## Sn3CGe2 (P3m1, No. 156), neutral interstitial germanium, 24-site supercell
r2SCAN results
average DOS within approximately ±0.4 eV of the Fermi level: 0.237 states/eV per atom

## SrCu2Sb2 (P4/nmm), neutral Cu vacancy (5-fold site), 30-atom cell
PBE+D3 results
average DOS within approximately ±0.4 eV of the Fermi level: 0.328 states/eV per atom

## WSiC2 (P3m1, No. 156)
PBE results
average DOS within approximately ±0.4 eV of the Fermi level: 0.340 states/eV per atom

## Pt (Fm-3m), neutral Pt vacancy, 27-atom cell
r2SCAN results
average DOS within approximately ±0.4 eV of the Fermi level: 1.400 states/eV per atom

## Ga7AsSb6 (Cm, No. 8), sulfur dopant on an antimony site (site 3 of 6), 1/18 substitution
r2SCAN results
remark: doubtful
average DOS within approximately ±0.4 eV of the Fermi level: 0.086 states/eV per atom

## Hf2ZrTi2N5 (Imm2, No. 44), carbon dopant on a nitrogen site (site 4 of 5), C doping level: 20%
PBEsol results
average DOS within approximately ±0.4 eV of the Fermi level: 0.346 states/eV per atom

## Hf3TiN4 (Pm-3m), Zr substituting for Ti, 1 in 4
AM05 results
average DOS within approximately ±0.4 eV of the Fermi level: 0.352 states/eV per atom

## La4Mn7CoGe4 (R3m, No. 160)
LDA results
average DOS within approximately ±0.4 eV of the Fermi level: 0.922 states/eV per atom
near-EF spin polarization: -2.36 %
highest spin magnetic moment among all atomic sites: 0.926 Bohr magnetons
energy of mixing ΔE_mix (reference states: LaCo2Ge and LaMn2Ge, both in space group R-3m): 10.10 meV per atom

## Ta2WSi6 (C222, No. 21)
PBEsol results
average DOS within approximately ±0.4 eV of the Fermi level: 0.287 states/eV per atom

## A15 Nb3Ga
r2SCAN results
average DOS within approximately ±0.4 eV of the Fermi level: 1.185 states/eV per atom

## Li2RhPtGa4 (R-3m, No. 166), indium dopant on a gallium site (14-fold site), +2% biaxial strain in the (0001) plane (cubic {111}), 1 in 16 substituted
vdW-DF-C09 results
average DOS within approximately ±0.4 eV of the Fermi level: 0.328 states/eV per atom

## bismuth oxytelluride (I4/mmm, No. 139)
PW91 results
average DOS within approximately ±0.4 eV of the Fermi level: 0.054 states/eV per atom

## Ru5Ir (R32, No. 155), cobalt dopant on an iridium site, 1/4 substitution
PBEsol results
average DOS within approximately ±0.4 eV of the Fermi level: 0.853 states/eV per atom

## Mo2C (Pbcn)
revPBE results
average DOS within approximately ±0.4 eV of the Fermi level: 0.583 states/eV per atom

## Ti8N5 (P-4m2, No. 115)
PBEsol results
average DOS within approximately ±0.4 eV of the Fermi level: 0.554 states/eV per atom

## Si4CGe3 (Amm2), neutral Ge interstitial, 32-atom cell
PBE+D3 results
average DOS within approximately ±0.4 eV of the Fermi level: 0.134 states/eV per atom

## V5B2Si (I4/mcm)
rSCAN results
average DOS within approximately ±0.4 eV of the Fermi level: 0.437 states/eV per atom

## NbWTe4 (P-6m2), Bi substituting for Te (next to 3 Nb), 1 in 16
LDA results
average DOS within approximately ±0.4 eV of the Fermi level: 0.473 states/eV per atom

## RuCuAl4 (R-3m), Si substituting for Al (4-fold site), 1 in 16
PBEsol results
average DOS within approximately ±0.4 eV of the Fermi level: 0.358 states/eV per atom

## HfZr2N3 (P-3m1, No. 164), neutral nitrogen vacancy defect (next to 6 Zr), 24-site supercell
PBE results
average DOS within approximately ±0.4 eV of the Fermi level: 0.354 states/eV per atom

## Zr10AlGaSn6 (P-31m, No. 162)
rVV10 results
average DOS within approximately ±0.4 eV of the Fermi level: 0.620 states/eV per atom

## Nb2GaC (P63/mmc), neutral Ga vacancy, 32-atom cell
LDA results
average DOS within approximately ±0.4 eV of the Fermi level: 0.429 states/eV per atom

## hcp cobalt (P63/mmc, No. 194), substitutional silver impurity, 6.25% Ag doping, -1.2% biaxial strain in the (0001) plane
PBEsol results
average DOS within approximately ±0.4 eV of the Fermi level: 0.990 states/eV per atom
near-EF spin polarization: -50.96 %
net spin magnetic moment per cell: 23.45 Bohr magnetons
highest spin magnetic moment among all atomic sites: 1.583 Bohr magnetons

## GeSi2C2Sn (P3m1, No. 156), aluminum dopant on a silicon site (next to 4 C), 1/8 substitution
PBEsol results
remark: doubtful
average DOS within approximately ±0.4 eV of the Fermi level: 0.085 states/eV per atom